Simulation summary

At the optB88-vdW//rev-vdW-DF2 level, SiBr2 adspecies on the Si termination of NbSi2(10-12) (remark: the same calculation in rev-vdW-DF2 missed its lab check) shows a ΔE_ads (negative for stable adsorption) of -2.02 eV and a formation energy relative to HBr(g), SiH4(g) and H2(g) of -2.29 eV.

At the r2SCAN level, a Ga atom (bonded to 4 O; 3.96 Å from the defect) at an O vacancy (charge +2; the missing O was bonded to 1 In, 1 Ga and 2 Zn; nearest metals Ga at 2.0 Å, Zn at 2.1 Å, Zn at 2.2 Å, In at 2.4 Å and Ga at 3.5 Å) in a-InGaZnO4 (remark: such values missed their lab check; a learned potential made the glass) shows a ⁷¹Ga NMR quadrupolar coupling parameter C_Q of -13.3 MHz and an EFG asymmetry parameter η of 0.60.

According to r2SCAN, tetragonal ZrO2 in #137 (tetragonal structure, in shear on (010) along [001], other stresses relaxed) (remark: on a k-mesh that may miss the band edges) has a computed band gap at 0% shear strain of 4.59 eV, a computed band gap at 1.4% shear strain of 4.59 eV, a computed band gap at 2.4% shear strain of 4.60 eV, a computed band gap at 3% shear strain of 4.60 eV, a computed band gap at 3.5% shear strain of 4.60 eV and a computed band gap at 4.4% shear strain of 4.61 eV.

At the HSE06-D3//r2SCAN+rVV10 level, H2S adsorbed on bare anatase TiO2(001) (coverage 0.78 per nm², intact) (remark: not checked against measurements; the real surface's reconstruction is left out; at best metastable, as a reacted form is lower in r2SCAN+rVV10; a bond of the surface opens) shows a binding energy to the surface (negative if bound) of -1.04 eV.

According to r2SCAN+rVV10, Pca21-phase ZrO2 doped with 3.12% La and 3.12% Y (cation-site basis) and containing 1.56% compensating O vacancies (O-site basis) (unstressed, one Zr30LaYO63 SQS, uniform polarization inversion, SA-type oxygen displacement across the cation planes, Pbcm structure on the path) has a mean distance moved by the anions relative to the cations of 0.702 angstrom and an effective anion charge averaged over the switching path of -2.02 e.

At the optB88-vdW//r2SCAN+rVV10 level, the reaction Mo(NtBu)2(NMe2)2 → Mo(NtBu)2(NMe2)* + NMe2* (Mo(NtBu)2(NMe2)2 = bis(tert-butylimido)bis(dimethylamido)molybdenum) at a full inhibitor layer of (dimethylamino)trimethylsilane (bound by SiMe3(NMe2) → SiC5H14N* + ½ H2; 2.0 per nm²) on bare W(110) (1.48 nm² cell) (remark: not checked against measurements; an unconfirmed saddle; the inhibitors move aside, over an unknown barrier) shows an E_TS relative to the separated reactants of 1.65 eV and an inhibitor-induced shift in transition-state energy (inhibited minus uninhibited surface, each at its best site) of 6.44 eV.

According to r2SCAN+rVV10, the reaction Si-CH3 + HBr → Si-Br + CH4 of one molecule with one Si-CH3 bond in hydrogenated amorphous silicon carbonitride (SiCN:H) with 39% H (modelled as Si36N22C28H54) (at one 1.86 Å bond picked as typical, with the attacked Si bonded to 2 N and 2 C, and the leaving C to 3 H and 1 Si at angles of 110°, 110° and 113° to the bond, in the product) (remark: the glass is a bond-switching model) has a Bader atomic charge Q of the attacked silicon centre of 2.92 e and a Bader charge on the Br atom of the molecule of -0.73 e.

According to rev-vdW-DF2, Mo(CH2CHCH2)* + O* -> Mo(CH2CCH2)* + OH* on Mo (321) (remark: this method puts whole depositions too far uphill) has a ΔE of reaction with adsorbates at infinite separation of 0.63 eV.

According to HSE06 on r2SCAN geometries, an O atom (bonded to 1 In and 2 Ga at 1.85 to 2.15 Å) in amorphous In-Ga-Zn oxide (In:Ga:Zn = 2:2:1) (defect-free, quenched sample 4) (remark: such values missed their lab check; a learned potential made the glass) has an oxygen-17 quadrupolar coupling C_Q of 6.00 MHz.

At the harmonic transition-state theory on rev-vdW-DF2 level, loss of one I atom from adsorbed SiBr3I to the surface, forming SiBr3* and I*, on Si-terminated MoSi2(112) in the tetragonal phase (remark: this method missed its lab check on barriers; an adsorbate has partly split) shows a log10 k_f(200 °C) in s⁻¹ of 7.5, a log10 k_f(300 °C) in s⁻¹ of 8.4 and a log10 k_f(400 °C) in s⁻¹ of 9.0.

According to binary-encounter-Bethe (BEB) theory on Hartree-Fock orbitals with an ωB97M-V threshold, gaseous Sc(SiH3)Cl2 (name: dichloro(silyl)scandium) (remark: not checked against measurements; Hartree-Fock's electronic state may differ from DFT's) has an electron-impact TICS at 10 eV of 0.137 Å², an electron-impact TICS at 12 eV of 0.559 Å², an electron-impact TICS at 15 eV of 2.36 Å², an electron-impact TICS at 20 eV of 6.06 Å², an electron-impact TICS at 30 eV of 10.6 Å² and an electron-impact TICS at 50 eV of 13.6 Å².

At the r2SCAN+rVV10 level, a surface O atom (bonded to H and Si, and to Zr of the adsorbate; level with the adsorbate-free surface's top heavy atom) beside intact adsorbed ZrI4 on hydroxylated α-cristobalite SiO2(101) (single silanols, 4.9 OH/nm²) (surface concentration Γ = 0.61 nm⁻²) shows a bond distance R(O–H) of 0.98 angstrom, a bond distance R(O–Si) of 1.67 angstrom and a length of the O-Zr bond to the adsorbed species of 2.35 angstrom.

According to r2SCAN+rVV10, one K atom on free-standing monolayer h-BN with a divacancy (remark: not checked against measurements) has an activation energy for penetration of the sheet from the site where it lands of 4.84 eV.

At the transition-state theory on HSE06-D3(BJ)//r2SCAN+rVV10 level, the reaction N-H* + MoCp2H2 → N-MoH(C5H5)2* + H2 (MoCp2H2 = bis(cyclopentadienyl)dihydridomolybdenum) at a full inhibitor layer of acetylacetone (enol) (bound by Hacac + NH2* → C5H7O2* + NH3; 3.4 per nm²), less one molecule per cell, on amorphous Si3N4 film surface with NH2 and NH site densities of 4.3 and 4.3 nm⁻², respectively (supercell area 1.16 nm², p_gas = 10 Pa) (remark: not checked against measurements; a spectator ligand has slipped on or left its metal; an unconfirmed saddle; its edge-sharing tetrahedra may be unusually reactive; one patch of a glass that a learned potential made; the separated products may be too high; the slab has a lower form; with estimated vibrations) shows a log10(r_net / s⁻¹) per site at 150 °C, competing reactions neglected of -34.0, a log10(r_net / s⁻¹) per site at 250 °C, competing reactions neglected of -27.8 and a log10(r_net / s⁻¹) per site at 350 °C, competing reactions neglected of -23.6.

According to r2SCAN-D4//ωB97X-D3(BJ), electron ionization of gaseous SO2(OH) with neutral loss of SO2 to leave OH⁺ and 2 free electrons (remark: not checked against measurements) has a minimum energy thermochemically required for the reaction at 0 K of 14.41 eV.

According to r2SCAN+rVV10//rev-vdW-DF2, the reaction Ir(CH2CHCH2)2* → Ir(CH2CHCH2)(CH2CHCH)* + H* on Ir(111) (remark: this method puts whole depositions too far uphill) has a ΔE of reaction with adsorbates at infinite separation of -0.47 eV.